Calculated properties

Formula & Symmetry & Functional & Lowest polar transverse optical phonon frequency ω$_{TO}$ [cm^-1] \\
\hline
Na$_{4}$Cu$_{2}$TiSnO$_{8}$ & P-1, triclinic & derived from displacements and Berry phases for the dielectric response (r2SCAN+U) & 134 \\